Calculations on copper interstitial in hydrogenated SiCN glass, 39 at.% hydrogen (q = 0 e, averaged over the simulation cells) with HSE06 on r²SCAN geometries (remark: not checked against measurements; the glass is a bond-switching model) yield a barrier to migrate 10 Å from its lowest site of 1.36 eV.